Calculated properties

Crystal  Space group  Method  Formation energy from the elements [eV per atom]  measured
Cu₃Ga  P6₃/mmc, no. 194  r2SCAN  -0.10  -
ditantalum silicide  I4/mcm, no. 140  r2SCAN  -0.61  formation enthalpy -126 kJ/mol (298 K)